First-principles data

orthorhombic AgTeS in Pmn21 by r2SCAN -> density 6.04 g/cm³, cohesive energy 2.74 eV/atom, states at Fermi level 0.481 per eV per atom
rhombohedral PtRa2 in R-3m by r2SCAN -> formation energy -0.64 eV per atom
orthorhombic Pb2Hg2TbNa3 in Fmm2 by r2SCAN (remark: 4f moments left out) -> magnetic moment 0.00 μB per atom
rhombohedral Be2SrNa2H8 in R-3m by the Bethe-Salpeter equation (on r2SCAN's bands) -> binding energy of the lowest singlet exciton by the Bethe-Salpeter equation 0.964 eV, height of the first bright exciton above the lowest singlet 0.000 meV, total oscillator strength of the first bright exciton 4.96 per nm³, best-polarised oscillator strength of the first bright exciton 7.4 per nm³, height of the lowest singlet exciton above the lowest triplet 225.0 meV
cubic Y2O3 by HSE06 -> theoretical band gap 5.65 eV; vs experiment: band gap 5.7 eV
KNaLuF5 in C2221 by r2SCAN+rVV10 -> theoretical band gap 6.73 eV
tetragonal Pd2SrH5 in I4/mmm by r2SCAN -> volume 10.2 Å³ per atom
monoclinic LiSbO3 in C2/m by r2SCAN -> formation energy -1.84 eV per atom
monoclinic Ir2GeSi in P21/m by PBEsol -> formation energy -0.53 eV per atom
tetragonal Al4AuPd in P4/mmm, wavelength: 633, thickness: 10 by PBE, from the optical spectrum -> plasma energy of the free electrons 7.78 eV
orthorhombic Al8Ir3ScY2 in Cmcm by a learned potential, on a structure that the potential relaxed and DFT didn't -> volume by a learned potential, on a structure that it relaxed and DFT didn't 17.07 Å³ per atom, formation energy by a learned potential, on a structure that it relaxed and DFT didn't -0.835 eV per atom, energy above rivals by a learned potential, on a structure that it relaxed and DFT didn't 72 meV per atom
Tl3Se2 in R-3m by r2SCAN -> magnetic moment 0.00 μB per atom
tetragonal ZnNaP in P4/nmm by optB86b-vdW -> density 3.55 g/cm³, energy above competing phases 12 meV/atom
trigonal Cu2Ba in P-3m1 by r2SCAN -> formation energy 0.09 eV per atom
K3NbO2Br4 in Amm2 by r2SCAN+rVV10 -> formation energy -2.08 eV per atom
IrSb in P63/mmc by r2SCAN+rVV10 -> volume 19.4 Å³ per atom